First-principles data

According to r2SCAN + dilute-defect thermodynamics, Al3Y in P63/mmc (0.2 at.% excess Al) (remark: this method missed its lab check on diffusion in compounds; a lower path may exist) has an in-plane (⟂ c) effective diffusion activation energy at 300 °C, Y vacancy mechanism, including formation and migration terms of 4.29 eV, a Q2V,eff (⟂ c, 300 °C), E_f,2V + Em,2V of 4.92 eV and an Ea,eff(Y_i, basal, 300 °C), formation + migration of 8.24 eV.